F-terminated α-cristobalite SiO2(101) surface (4.9 F/nm²) after adsorption of 4.9 HF molecules per nm², 1.63 nm² cell by r2SCAN+rVV10 (remark: a rebuilt layer, which a real surface needn't reach) => mean Bader charge before modification of surface Si bonded to 1 F of the added atoms 3.37 e, mean Bader charge of surface Si bonded to 1 added F, after modification 3.38 e, pre-modification average Si–O back-bond distance (bonds that remain unbroken) at surface Si sites that bind 1 added F 1.613 angstrom, final mean length of surviving Si–O back bonds at surface Si coordinated by 1 added F 1.602 angstrom
initially clean α-Al2O3(0001) surface after adsorption of 2.9 HF molecules per nm², 1.37 nm² cell by r2SCAN+rVV10 => mean Bader charge before modification of surface O bonded to 1 H of the added atoms -1.71 e, mean Bader charge of surface O bonded to 1 added H, after modification -1.52 e, pre-modification average O–Al back-bond distance (bonds that remain unbroken) at surface O sites that bind 1 added H 1.791 angstrom, final mean length of surviving O–Al back bonds at surface O coordinated by 1 added H 1.945 angstrom